## Nb4CN3 (space group Pm-3m, No. 221)
WC results
remark: doubtful: it includes the strain energy of another functional's geometry
mixing energy relative to NbC and NbN in the Fm-3m structure: -1.106 meV/atom